DFT results

* NbSnS3Se (Cm, No. 8), As_S defect (site 5 of 6), 1 in every 18 substituted: PET-MAD-S 1.6 (machine-learned potential) (remark: doubtful: it includes the strain energy of another functional's geometry) substitution energy E_sub 1.6 eV
* HfTiN (Cmmm, No. 65), Nb_Hf defect, 1 in every 8 substituted: PET-OMat-S (machine-learned potential) substitution energy E_sub 0.4 eV
* CsAgO (I4/mmm), P substituting for O, 1 in 12: DFT (PBEsol) (remark: doubtful) substitution energy E_sub 2.8 eV
* InAl4P3As2 (Imm2), Ge substituting for Al (site 3 of 4), 1 in 12: PET-OMAD-S+D3(BJ) (machine-learned potential) substitution energy E_sub 1.1 eV
* Cu2Al5 (P-1), Sn substituting for Al (next to 8 Al and 4 Cu), 1 in 25: DFT (LDA) substitution energy E_sub 1.0 eV
* W2MoSi6 (C2/m, No. 12), Ni_Si defect (next to 2 Mo, 5 Si and 3 W), 1 in every 30 substituted: DFT (PBEsol) substitution energy E_sub 1.6 eV
* Ga2AlAs3 (P3m1), Pb substituting for Ga (site 1 of 2), 1 in 8: DFT (r2SCAN) substitution energy E_sub 2.0 eV
* CaCuO2 (P4/mmm, No. 123), In_Cu defect, 1 in every 8 substituted: PET-OMAD-S (machine-learned potential) substitution energy E_sub -0.3 eV
* Ga3As2Sb (I-4m2), Zn substituting for Ga (next to 4 As), 1 in 15: SevenNet-l3i5 (machine-learned potential) substitution energy E_sub 0.1 eV
* GaInN2 (R-3m, No. 166), Si_In defect, 1 in every 7 substituted: DFT (r2SCAN) (remark: doubtful: it includes the strain energy of another functional's geometry) substitution energy E_sub -0.8 eV
* CuZnO2 (P3m1, No. 156), N_O defect (site 3 of 6), 1 in every 18 substituted: DFT (PBEsol) substitution energy E_sub 3.7 eV
* MgAl2S2Se2 (R-3m), Au substituting for Mg, under -2.4% of biaxial strain in the (0001) plane (on the ordered crystal's own axes), 1 in 4: r2SCAN+rVV10 (remark: doubtful: it includes the strain energy of another functional's geometry) substitution energy E_sub 4.6 eV
* body-centered cubic Mo, W_Mo defect, 1 in every 32 substituted: DFT (PBEsol) substitution energy E_sub 0.0 eV
* Ga2AlN2P (Cm, No. 8), Sn_P defect (site 1 of 2), 1 in every 6 substituted: DFT (LDA) (remark: doubtful: it includes the strain energy of another functional's geometry) substitution energy E_sub 3.4 eV
* C, B_C defect in a sheet, +3.2% in-plane biaxial strain, 1 in 32 substituted: DFT (PBEsol) substitution energy E_sub 0.8 eV
* CuPt-ordered In2AsSb, Se_Sb defect, 1 in every 7 substituted: MACE-MPA-0 (machine-learned potential) substitution energy E_sub -0.7 eV
* YScInN3 (P3m1), Pb substituting for In, 1 in 4: DFT (LDA) (remark: doubtful: it includes the strain energy of another functional's geometry) substitution energy E_sub 2.4 eV
* Ti3NbSi8 (Cm, No. 8), Hf_Ti defect (site 1 of 2), 1 in every 6 substituted: DFT (PBE) substitution energy E_sub 0.2 eV
* Y2CH2 (P-3m1, No. 164), B_C defect, 1 in every 6 substituted: DFT (r2SCAN) substitution energy E_sub 1.9 eV
* GaAlAs2 (Pmn21, No. 31), Pb_Al defect, 1 in every 8 substituted: DFT (LDA) (remark: doubtful: it includes the strain energy of another functional's geometry) substitution energy E_sub 2.1 eV
* In2GaAl2N5 (R3m, No. 160), Ge_In defect (site 2 of 2), 1 in every 6 substituted: MACE-MPA-0 (machine-learned potential) substitution energy E_sub -1.1 eV
* θ-Al2O3 (C2/m), Ce substituting for Al (4-fold site), 1 in 12: DFT (r2SCAN) (remark: doubtful: it includes the strain energy of another functional's geometry) substitution energy E_sub 2.0 eV
* SrLaGaO4 (I4mm, No. 107), Zn_Ga defect, 1 in every 5 substituted: SevenNet-0 (machine-learned potential) substitution energy E_sub 2.0 eV
* CuPt-type Ga2AsSb, Si_As defect, 1 in every 7 substituted: MACE-MPA-0 (machine-learned potential) substitution energy E_sub 0.8 eV